Relaxed structures from a DFT study of Sn on Zn's site in ZnS (F-43m)

They can include metastable forms and reference structures, such as a clean host or a free molecule. Learned potentials proposed many of the starting structures, and made any amorphous part.

A periodic cell (S128SnZn127, charge +2), relaxed in r2SCAN:
256
Lattice="-10.7804 10.7804 10.7804 10.7804 -10.7804 10.7804 10.7804 10.7804 -10.7804" pbc="T T T"
S 9.382 9.383 -9.383
Zn 10.849 8.003 -8.003
Zn 8.002 10.849 -8.003
S 9.42 6.73 -6.73
S 6.729 9.421 -6.73
Zn 5.392 5.393 -5.393
Zn 10.783 5.376 -5.376
Zn 8.083 8.083 -5.367
Zn 5.375 10.783 -5.376
S 4.041 4.042 -4.042
S 9.428 4.04 -4.04
S 14.819 4.046 -4.046
S 6.734 6.735 -4.039
S 12.123 6.736 -4.04
S 4.039 9.428 -4.04
S 9.43 9.431 -4.035
S 6.736 12.123 -4.04
S 4.045 14.819 -4.046
Zn 5.418 2.712 -2.713
Zn 10.78 2.694 -2.694
Zn 16.147 2.697 -2.698
Zn 2.712 5.418 -2.712
Zn 8.089 5.392 -2.692
Zn 13.472 5.388 -2.691
Zn 5.392 8.09 -2.692
Zn 10.782 8.082 -2.683
Zn 2.693 10.781 -2.694
Zn 8.082 10.782 -2.683
Zn 5.388 13.472 -2.691
Zn 2.697 16.147 -2.698
S 4.06 1.348 -1.348
S 9.434 1.347 -1.347
S 14.815 1.35 -1.35
S 6.74 4.044 -1.343
S 12.125 4.043 -1.349
S 1.347 4.061 -1.348
S 4.044 6.74 -1.343
S 9.432 6.737 -1.345
S 1.347 9.434 -1.347
S 6.737 9.432 -1.345
S 4.043 12.126 -1.349
S 1.349 14.815 -1.35
Zn 2.778 2.778 -0.069
Sn -0.001 0 0
Zn 5.43 0 0
Zn 10.78 0 0
Zn 16.13 0 0
Zn 8.097 2.698 -0.002
Zn 13.463 2.698 0.001
Zn 0 5.43 0
Zn 5.404 5.405 -0.003
Zn 10.78 5.39 0
Zn 2.698 8.097 -0.002
Zn 8.086 8.087 0
Zn 0 10.78 0
Zn 5.39 10.78 0
Zn 2.698 13.464 0.001
Zn -0.001 16.131 0
S 4.06 -1.347 1.347
S 9.434 -1.347 1.347
S 14.815 -1.35 1.349
S 6.745 1.35 1.349
S 12.126 1.347 1.347
S 17.5 1.348 1.347
S 9.435 4.043 1.348
S 14.82 4.044 1.343
S -1.348 4.061 1.347
S 1.349 6.746 1.35
S 12.128 6.737 1.345
S -1.348 9.434 1.347
S 4.043 9.435 1.348
S 9.433 9.433 1.346
S 1.347 12.127 1.347
S 6.737 12.129 1.345
S -1.35 14.815 1.349
S 4.044 14.821 1.343
S 1.347 17.5 1.347
S 1.397 1.398 1.398
S 4.05 4.051 1.36
S 6.74 6.741 1.352
Zn 5.418 -2.712 2.712
Zn 10.78 -2.694 2.694
Zn 16.147 -2.697 2.697
Zn 8.097 -0.002 2.698
Zn 13.463 0.002 2.698
Zn 5.413 2.697 2.697
Zn 10.78 2.694 2.694
Zn 16.142 2.712 2.712
Zn -2.713 5.418 2.712
Zn 2.697 5.414 2.697
Zn 8.088 5.388 2.691
Zn 13.471 5.392 2.692
Zn -0.002 8.097 2.698
Zn 5.388 8.089 2.691
Zn 10.778 8.082 2.683
Zn -2.694 10.781 2.694
Zn 2.693 10.78 2.694
Zn 8.082 10.779 2.683
Zn 0.001 13.464 2.698
Zn 5.392 13.471 2.692
Zn -2.698 16.147 2.697
Zn 2.712 16.143 2.712
Zn 2.777 -0.069 2.778
Zn -0.069 2.778 2.778
S 4.041 -4.042 4.042
S 9.428 -4.04 4.04
S 14.819 -4.046 4.045
S 6.74 -1.343 4.044
S 12.125 -1.348 4.043
S 9.435 1.348 4.043
S 14.82 1.343 4.044
S -4.042 4.042 4.042
S 6.741 4.046 4.046
S 12.132 4.04 4.04
S -1.343 6.74 4.044
S 4.045 6.742 4.045
S 9.437 6.736 4.04
S -4.04 9.428 4.04
S 1.348 9.435 4.043
S 6.736 9.438 4.04
S -1.349 12.125 4.043
S 4.039 12.133 4.04
S -4.046 14.819 4.045
S 1.342 14.821 4.044
S 1.347 -1.347 4.061
S -1.348 1.348 4.061
S 4.05 1.36 4.05
S 1.36 4.05 4.05
Zn 5.392 -5.393 5.392
Zn 10.783 -5.376 5.376
Zn 2.712 -2.712 5.418
Zn 8.089 -2.692 5.392
Zn 13.472 -2.691 5.388
Zn -0.001 0 5.43
Zn 5.404 -0.003 5.404
Zn 10.78 0 5.39
Zn -2.713 2.712 5.418
Zn 2.697 2.697 5.414
Zn 8.088 2.691 5.388
Zn 13.471 2.692 5.392
Zn -5.393 5.392 5.392
Zn -0.003 5.405 5.404
Zn 5.387 5.388 5.388
Zn 10.777 5.376 5.376
Zn -2.692 8.09 5.392
Zn 2.69 8.088 5.388
Zn 8.068 8.068 5.362
Zn -5.376 10.783 5.376
Zn -0.001 10.78 5.39
Zn 5.375 10.778 5.376
Zn -2.691 13.472 5.388
Zn 2.691 13.471 5.392
S 9.42 -6.73 6.73
S 6.734 -4.039 6.735
S 12.123 -4.04 6.736
S 4.044 -1.343 6.74
S 9.432 -1.345 6.737
S 1.349 1.35 6.746
S 12.128 1.345 6.737
S 6.74 1.352 6.74
S -1.343 4.044 6.74
S 4.045 4.046 6.742
S 9.437 4.04 6.736
S -4.039 6.735 6.735
S 1.352 6.741 6.74
S 6.738 6.738 6.738
S 12.14 6.73 6.73
S -6.73 9.42 6.73
S -1.346 9.432 6.737
S 4.04 9.438 6.736
S 9.433 9.433 6.719
S -4.041 12.123 6.736
S 1.345 12.129 6.737
S 6.729 12.14 6.73
Zn 10.849 -8.002 8.002
Zn 10.711 8.002 8.002
Zn 8.002 10.712 8.002
Zn -8.003 10.849 8.002
Zn 8.083 -5.367 8.083
Zn 5.392 -2.692 8.089
Zn 10.782 -2.683 8.082
Zn 2.698 -0.002 8.097
Zn 8.086 0 8.086
Zn -0.002 2.698 8.097
Zn 5.388 2.691 8.088
Zn 10.778 2.683 8.082
Zn -2.692 5.392 8.089
Zn 2.69 5.388 8.088
Zn 8.068 5.362 8.068
Zn -5.367 8.083 8.083
Zn -0.001 8.087 8.086
Zn 5.362 8.068 8.068
Zn -2.684 10.782 8.082
Zn 2.683 10.779 8.082
S 9.382 -9.382 9.382
S 6.729 -6.73 9.42
S 4.039 -4.04 9.428
S 9.43 -4.035 9.431
S 1.347 -1.347 9.434
S 6.737 -1.345 9.432
S -1.348 1.347 9.434
S 4.043 1.348 9.435
S 9.433 1.346 9.433
S -4.04 4.04 9.428
S 1.348 4.043 9.435
S 6.736 4.04 9.437
S -6.73 6.73 9.42
S -1.346 6.737 9.432
S 4.04 6.736 9.437
S 9.432 6.72 9.433
S -9.383 9.383 9.382
S -4.035 9.431 9.431
S 1.346 9.433 9.433
S 6.719 9.433 9.433
Zn 8.002 8.002 10.711
Zn 8.002 -8.002 10.849
Zn 5.375 -5.376 10.783
Zn 2.693 -2.694 10.781
Zn 8.082 -2.683 10.782
Zn 0 0 10.78
Zn 5.39 0 10.78
Zn -2.694 2.694 10.781
Zn 2.693 2.694 10.78
Zn 8.082 2.683 10.779
Zn -5.376 5.376 10.783
Zn 0 5.39 10.78
Zn 5.375 5.376 10.778
Zn -8.003 8.003 10.849
Zn -2.684 8.082 10.782
Zn 2.683 8.082 10.779
S 6.736 -4.04 12.123
S 4.043 -1.349 12.125
S 1.347 1.347 12.127
S 6.737 1.345 12.129
S -1.349 4.043 12.125
S 4.039 4.04 12.132
S -4.041 6.736 12.123
S 1.345 6.737 12.129
S 6.729 6.73 12.14
Zn 5.388 -2.691 13.472
Zn 2.698 0.002 13.464
Zn 0.001 2.698 13.464
Zn 5.392 2.692 13.471
Zn -2.691 5.388 13.472
Zn 2.691 5.392 13.471
S 4.045 -4.046 14.819
S 1.349 -1.35 14.815
S -1.35 1.35 14.815
S 4.044 1.343 14.82
S -4.046 4.046 14.819
S 1.342 4.044 14.82
Zn 2.697 -2.697 16.147
Zn 0 0 16.131
Zn -2.698 2.697 16.147
Zn 2.712 2.712 16.142
S 1.347 1.348 17.5

A periodic cell (S128SnZn127, charge +1, net moment 1 μB), relaxed in r2SCAN:
256
Lattice="-10.7804 10.7804 10.7804 10.7804 -10.7804 10.7804 10.7804 10.7804 -10.7804" pbc="T T T"
Zn 10.773 10.782 -10.774
S 9.43 9.432 -9.43
Zn 10.781 8.09 -8.085
Zn 8.085 10.781 -8.085
S 9.434 6.739 -6.736
S 6.74 9.432 -6.74
S 6.736 14.822 -6.736
Zn 5.381 5.406 -5.381
Zn 10.786 5.409 -5.384
Zn 8.084 8.09 -5.389
Zn 5.396 10.782 -5.397
Zn 10.773 10.779 -5.397
Zn 8.085 13.471 -5.389
Zn 5.383 16.152 -5.384
S 4.053 9.43 -4.053
S 14.831 4.049 -4.036
S 9.446 4.074 -4.011
S 6.74 6.74 -4.042
S 12.133 6.746 -4.037
S 9.431 9.434 -4.043
S 6.738 12.127 -4.043
S 4.036 14.815 -4.036
Zn 5.381 2.704 -2.68
Zn 10.786 2.701 -2.676
Zn 2.695 5.389 -2.696
Zn 8.081 5.413 -2.672
Zn 13.476 5.391 -2.694
Zn 5.393 8.089 -2.696
Zn 10.777 8.089 -2.694
Zn 2.717 10.784 -2.717
Zn 8.085 10.781 -2.695
Zn 5.393 13.472 -2.694
Zn 2.694 16.17 -2.694
S 1.353 4.034 -1.353
S 4.05 6.732 -1.353
S 1.378 9.419 -1.378
S 4.041 1.345 -1.345
S 9.434 1.349 -1.346
S 14.833 1.351 -1.336
S 6.74 4.043 -1.345
S 12.133 4.049 -1.339
S 9.435 6.749 -1.336
S 6.738 9.434 -1.347
S 4.044 12.125 -1.348
S 1.345 14.821 -1.345
S 6.734 14.812 -1.336
S 4.036 17.512 -1.339
S 1.336 20.211 -1.336
Zn 0.074 10.81 -0.074
Zn 5.389 0 0.005
Zn 10.781 0 0.005
Zn 16.177 -0.002 0.007
Zn 2.695 2.692 0.004
Zn 8.085 2.696 0.005
Zn 13.476 2.692 0.004
Zn 18.865 2.691 -0.001
Zn 0.006 5.372 -0.006
Zn 5.393 5.39 0.004
Zn 10.777 5.391 0.004
Zn 16.161 5.375 -0.009
Zn 2.713 8.079 -0.006
Zn 8.083 8.092 0.007
Zn 13.46 8.077 -0.009
Zn 5.394 10.781 -0.001
Zn 10.775 10.78 -0.001
Zn 2.71 13.484 -0.008
Zn 8.086 13.469 0.007
Zn 0.008 16.186 -0.009
S -1.213 9.297 1.213
S 4.042 -1.347 1.348
S 9.43 -1.345 1.347
S 14.823 -1.347 1.349
S 1.346 1.347 1.349
S 6.74 1.345 1.347
S 12.127 1.347 1.348
S -1.347 4.041 1.346
S 4.053 4.032 1.345
S 9.431 4.042 1.348
S 1.378 6.707 1.334
S 6.738 6.738 1.349
S 4.043 9.431 1.346
S 1.354 12.129 1.347
S -1.347 14.831 1.347
S 17.52 1.349 1.351
S 14.822 4.041 1.351
S 12.125 6.737 1.351
S 9.434 9.436 1.351
S 6.736 12.125 1.351
S 4.044 14.824 1.35
S 1.348 17.52 1.35
Zn 5.396 -2.688 2.694
Zn 10.773 -2.688 2.697
Zn 16.169 -2.691 2.696
Zn 2.694 0 2.695
Zn 8.085 0 2.695
Zn 13.475 0 2.695
Zn 0 2.691 2.696
Zn 5.396 2.689 2.697
Zn 10.773 2.689 2.694
Zn 16.169 2.691 2.695
Zn -2.696 5.372 2.695
Zn 2.717 5.368 2.699
Zn 8.085 5.39 2.695
Zn 13.452 5.368 2.692
Zn 0.074 8.011 2.725
Zn 5.394 8.085 2.696
Zn 10.775 8.085 2.695
Sn -2.695 10.781 2.695
Zn 2.712 10.781 2.695
Zn 8.085 10.781 2.695
Zn 5.394 13.476 2.695
Zn 0.074 13.55 2.666
Zn -2.696 16.189 2.695
Zn 2.717 16.193 2.691
S 4.053 -4.032 4.046
S 9.431 -4.042 4.042
S 14.822 -4.041 4.04
S 1.346 -1.347 4.042
S 6.74 -1.345 4.044
S 12.127 -1.347 4.042
S -1.351 1.349 4.04
S 4.043 1.347 4.042
S 9.43 1.345 4.044
S 14.823 1.347 4.042
S 1.348 4.041 4.04
S 6.738 4.042 4.042
S 12.116 4.032 4.046
S -1.347 6.73 4.044
S 4.044 6.737 4.04
S 9.432 6.738 4.042
S 1.354 9.432 4.044
S 6.736 9.436 4.04
S 12.126 9.432 4.044
S 4.043 12.13 4.044
S -4.045 14.831 4.044
S 14.792 6.707 4.057
S 1.378 14.854 4.057
S -4.178 9.298 4.178
S -1.213 12.263 4.179
Zn 2.695 -2.692 5.387
Zn 8.084 -2.696 5.386
Zn 13.476 -2.692 5.387
Zn 5.389 0 5.386
Zn 10.781 0 5.386
Zn 2.694 2.692 5.387
Zn 8.085 2.696 5.386
Zn 13.474 2.692 5.387
Zn 0.008 5.375 5.399
Zn 5.393 5.391 5.387
Zn 10.776 5.39 5.387
Zn 2.71 8.077 5.399
Zn 8.086 8.092 5.384
Zn 13.456 8.079 5.397
Zn 5.394 10.78 5.391
Zn 10.775 10.781 5.391
Zn 2.713 13.482 5.397
Zn 8.083 13.469 5.384
Zn -2.666 8.011 5.465
Zn -5.465 10.81 5.465
Zn 0.074 10.751 5.465
Zn -2.725 13.55 5.465
S 6.74 -4.043 6.736
S 12.133 -4.048 6.73
S 4.041 -1.345 6.736
S 9.434 -1.349 6.737
S 6.736 1.349 6.737
S 12.128 1.345 6.736
S 1.336 1.351 6.727
S -1.351 4.041 6.739
S 4.036 4.049 6.73
S 9.43 4.043 6.736
S 1.345 6.74 6.736
S 6.734 6.749 6.727
S 12.119 6.732 6.744
S -1.347 9.432 6.746
S 4.044 9.436 6.739
S 9.432 9.434 6.738
S -4.045 12.129 6.746
S 6.738 12.127 6.738
S -6.737 14.821 6.736
S -4.057 6.707 6.769
S -6.769 9.419 6.769
S 1.378 12.142 6.769
Zn 8.081 -5.413 8.063
Zn 5.381 -2.704 8.07
Zn 10.786 -2.701 8.067
Zn 2.672 -0.004 8.063
Zn 8.085 0 8.068
Zn -0.004 2.692 8.085
Zn 5.383 2.701 8.067
Zn 10.789 2.704 8.071
Zn -2.692 5.368 8.108
Zn 2.694 5.391 8.085
Zn 8.089 5.413 8.063
Zn -5.397 8.079 8.104
Zn 0.008 8.077 8.101
Zn 5.393 8.089 8.085
Zn 10.776 8.089 8.086
Zn -8.109 10.784 8.108
Zn -2.696 10.781 8.104
Zn 2.717 10.777 8.108
Zn 8.085 10.781 8.086
Zn 5.393 13.472 8.086
S 9.432 -9.433 9.434
S 6.74 -6.74 9.432
S 9.446 -4.074 9.402
S 4.044 -4.041 9.435
S 1.345 -1.345 9.432
S 6.736 -1.349 9.426
S -1.349 1.347 9.434
S 9.433 1.349 9.426
S 4.011 1.361 9.402
S 1.339 4.049 9.427
S 6.724 4.074 9.402
S -1.351 6.737 9.435
S 4.036 6.746 9.427
S 9.43 6.74 9.432
S -4.045 9.432 9.435
S 1.348 9.436 9.435
S 6.738 9.434 9.434
Zn 8.055 -2.769 10.706
Zn 5.315 -0.03 10.706
Zn 8.114 2.769 10.706
Zn 2.676 2.701 10.774
Zn -5.388 5.39 10.784
Zn -0.004 5.391 10.784
Zn 5.383 5.409 10.774
Zn -8.087 8.089 10.784
Zn -2.696 8.085 10.785
Zn 2.694 8.089 10.784
Zn 8.085 8.09 10.78
S 6.602 1.483 11.993
S 6.736 -4.05 12.127
S 4.035 -1.349 12.127
S 1.345 1.349 12.127
S -1.349 4.042 12.129
S 4.011 4.074 12.115
S -4.043 6.738 12.129
S 1.336 6.749 12.125
S 6.736 6.739 12.127
Zn 5.315 -2.769 13.446
Zn 2.676 0 13.476
Zn -0.005 2.696 13.476
Zn 5.315 2.77 13.506
Zn -2.696 5.39 13.476
Zn 2.672 5.413 13.48
S -1.347 1.345 14.821
S 4.035 1.349 14.825
S -4.043 4.042 14.823
S 1.345 4.043 14.821
Zn 2.679 2.704 16.18
Zn -5.387 5.391 16.168
Zn -0.004 5.39 16.167
S 1.345 1.345 17.519
S -1.345 4.032 17.507
Zn -0.004 2.692 18.865

A periodic cell (S128SnZn127), relaxed in r2SCAN:
256
Lattice="-10.7804 10.7804 10.7804 10.7804 -10.7804 10.7804 10.7804 10.7804 -10.7804" pbc="T T T"
S 9.22 9.221 -9.219
Zn 10.78 8.014 -8.014
Zn 8.013 10.782 -8.014
S 9.419 6.683 -6.682
S 6.682 9.42 -6.683
Zn 5.386 5.387 -5.386
Zn 10.785 5.358 -5.357
Zn 8.075 8.076 -5.379
Zn 5.357 10.786 -5.357
S 4.039 4.04 -4.04
S 9.431 4.023 -4.022
S 14.81 4.051 -4.049
S 6.729 6.73 -4.031
S 12.126 6.737 -4.04
S 4.022 9.432 -4.022
S 9.431 9.432 -4.047
S 6.736 12.127 -4.039
S 4.049 14.811 -4.05
Zn 5.394 2.697 -2.697
Zn 10.783 2.682 -2.682
Zn 16.158 2.705 -2.703
Zn 2.697 5.396 -2.697
Zn 8.087 5.388 -2.692
Zn 13.471 5.393 -2.692
Zn 5.387 8.088 -2.692
Zn 10.778 8.086 -2.698
Zn 2.681 10.784 -2.682
Zn 8.085 10.779 -2.698
Zn 5.391 13.472 -2.691
Zn 2.703 16.159 -2.704
S 19.994 1.565 -1.563
S 4.042 1.35 -1.35
S 1.35 4.043 -1.351
S 9.427 1.342 -1.342
S 14.826 1.349 -1.348
S 6.739 4.043 -1.347
S 12.128 4.041 -1.344
S 4.043 6.74 -1.347
S 9.434 6.739 -1.348
S 1.341 9.428 -1.342
S 6.738 9.436 -1.348
S 4.04 12.129 -1.344
S 1.347 14.827 -1.348
Zn 5.387 0 0
Zn 10.779 0 0
Zn 16.171 0.001 0
Zn 8.081 2.694 0.001
Zn 13.477 2.694 0
Zn 2.766 2.766 0
Zn -0.001 5.388 0
Zn 5.422 5.423 -0.005
Zn 10.779 5.39 0
Zn 2.693 8.082 0.001
Zn 8.097 8.098 -0.003
Zn -0.001 10.78 0.001
Zn 5.389 10.78 0.001
Zn 2.693 13.479 -0.001
Zn -0.001 16.172 0.001
S 9.428 -1.342 1.342
S 14.827 -1.349 1.349
S 6.732 1.348 1.349
S 12.131 1.342 1.343
S 9.43 4.041 1.345
S 14.819 4.044 1.348
S 1.348 6.733 1.349
S 12.123 6.74 1.35
S 6.757 6.758 1.349
S -1.343 9.429 1.343
S 4.04 9.431 1.345
S 1.341 12.132 1.342
S 6.738 12.125 1.35
S -1.35 14.828 1.349
S 4.042 14.82 1.348
S 4.042 -1.351 1.351
S 17.516 1.352 1.352
S -1.352 4.044 1.352
S 4.097 4.098 1.361
S 9.437 9.438 1.352
S 1.349 17.518 1.351
S 1.562 1.563 1.563
Zn 5.394 -2.698 2.698
Zn 10.783 -2.682 2.682
Zn 16.159 -2.704 2.705
Zn 8.081 0.001 2.694
Zn 13.478 -0.001 2.695
Zn 5.4 2.704 2.705
Zn 10.775 2.682 2.682
Zn 16.163 2.698 2.699
Zn -2.699 5.396 2.699
Zn 2.704 5.401 2.705
Zn 8.087 5.392 2.693
Zn 13.47 5.388 2.693
Zn 0 8.082 2.695
Zn 5.392 8.088 2.693
Zn 10.78 8.086 2.699
Zn -2.683 10.784 2.683
Zn 2.681 10.776 2.682
Zn 8.086 10.781 2.699
Zn -0.002 13.479 2.695
Zn 5.386 13.472 2.693
Zn -2.705 16.16 2.705
Zn 2.696 16.165 2.698
Zn 2.766 -0.001 2.767
Zn -0.002 2.767 2.767
S 4.039 -4.041 4.041
S 9.431 -4.022 4.022
S 1.35 -1.351 4.043
S 6.739 -1.348 4.044
S 12.128 -1.345 4.041
S 9.43 1.344 4.042
S 14.819 1.347 4.044
S -1.352 1.351 4.044
S -4.041 4.04 4.041
S 12.128 4.021 4.023
S -1.348 6.74 4.045
S 9.432 6.737 4.041
S -4.023 9.432 4.023
S 1.343 9.432 4.042
S 6.736 9.433 4.041
S -1.346 12.13 4.042
S 4.02 12.129 4.023
S 1.346 14.82 4.044
S 14.811 -4.051 4.051
S 4.097 1.36 4.098
S 1.36 4.098 4.098
S 6.748 4.05 4.051
S 4.049 6.749 4.051
S -4.052 14.811 4.051
Zn 5.386 -5.387 5.388
Zn 10.785 -5.357 5.357
Zn 2.696 -2.697 5.396
Zn 8.087 -2.693 5.388
Zn 13.472 -2.692 5.393
Zn -0.001 0 5.389
Zn 5.422 -0.006 5.424
Zn 10.779 0 5.391
Zn -2.699 2.698 5.397
Zn 2.703 2.704 5.401
Zn 8.087 2.692 5.393
Zn 13.471 2.692 5.389
Zn -5.388 5.387 5.388
Zn -0.006 5.423 5.424
Zn 5.392 5.394 5.394
Zn 10.774 5.357 5.358
Zn -2.694 8.088 5.389
Zn 2.691 8.089 5.393
Zn 8.082 8.083 5.386
Zn -5.358 10.786 5.358
Zn -0.001 10.781 5.391
Zn 5.356 10.775 5.358
Zn -2.694 13.473 5.394
Zn 2.691 13.473 5.389
S 9.419 -6.682 6.683
S 6.729 -4.031 6.731
S 12.127 -4.04 6.737
S 4.042 -1.347 6.741
S 9.434 -1.349 6.74
S 1.348 1.349 6.734
S 12.124 1.348 6.74
S -1.348 4.044 6.742
S 9.432 4.04 6.737
S 4.049 4.05 6.75
S -4.032 6.729 6.731
S 6.739 6.74 6.741
S 12.14 6.682 6.683
S -6.683 9.419 6.683
S -1.35 9.436 6.74
S 4.039 9.433 6.737
S 9.428 9.43 6.739
S -4.041 12.128 6.738
S 1.348 12.125 6.74
S 6.681 12.142 6.683
S 6.757 1.349 6.759
S 1.348 6.759 6.759
Zn 10.778 -8.014 8.014
Zn 10.779 8.013 8.014
Zn -8.015 10.78 8.014
Zn 8.011 10.781 8.014
Zn 8.075 -5.38 8.077
Zn 5.387 -2.692 8.089
Zn 10.778 -2.699 8.087
Zn 2.692 0 8.083
Zn 8.097 -0.004 8.099
Zn 0 2.694 8.083
Zn 5.391 2.692 8.089
Zn 10.78 2.698 8.087
Zn -2.693 5.387 8.089
Zn 2.691 5.393 8.089
Zn 8.083 5.385 8.084
Zn -5.381 8.076 8.077
Zn -0.005 8.099 8.099
Zn 5.384 8.083 8.084
Zn -2.7 10.779 8.087
Zn 2.697 10.781 8.087
S -9.218 9.216 9.218
S 6.68 -6.682 9.421
S 4.02 -4.022 9.432
S 9.43 -4.048 9.432
S 1.34 -1.342 9.429
S 6.738 -1.349 9.437
S -1.343 1.341 9.43
S 4.039 1.345 9.432
S 9.437 1.352 9.439
S -4.023 4.021 9.433
S 1.344 4.041 9.432
S 6.736 4.04 9.434
S -6.683 6.681 9.42
S -1.35 6.739 9.437
S 4.039 6.737 9.434
S 9.429 6.738 9.431
S -4.049 9.431 9.433
S 1.351 9.438 9.439
S 6.737 9.43 9.431
Sn 10.781 -10.778 10.777
Zn 8.012 -8.012 10.782
Zn 5.355 -5.357 10.786
Zn 2.68 -2.682 10.785
Zn 8.085 -2.699 10.78
Zn -0.001 -0.001 10.781
Zn 5.389 0 10.781
Zn -2.683 2.681 10.785
Zn 2.68 2.682 10.777
Zn 8.085 2.698 10.782
Zn -5.358 5.356 10.786
Zn -0.001 5.39 10.781
Zn 5.356 5.357 10.776
Zn -8.014 8.013 10.781
Zn 8.013 8.014 10.782
Zn -2.7 8.086 10.78
Zn 2.697 8.086 10.782
S 6.735 -4.04 12.128
S 4.039 -1.345 12.13
S 1.34 1.342 12.133
S 6.738 1.349 12.126
S -1.346 4.041 12.13
S 4.021 4.022 12.13
S -4.041 6.736 12.128
S 1.348 6.739 12.126
S 6.682 6.683 12.142
Zn 5.391 -2.692 13.474
Zn 2.693 -0.001 13.48
Zn -0.002 2.693 13.48
Zn 5.386 2.692 13.474
Zn -2.693 5.392 13.473
Zn 2.691 5.388 13.473
S 4.049 -4.051 14.812
S 1.347 -1.348 14.829
S -1.35 1.348 14.829
S 4.042 1.347 14.821
S 1.346 4.043 14.821
S -4.052 4.05 14.812
Zn 2.703 -2.704 16.16
Zn -0.001 0 16.174
Zn -2.705 2.704 16.16
Zn 2.696 2.697 16.166
S 1.349 1.351 17.519
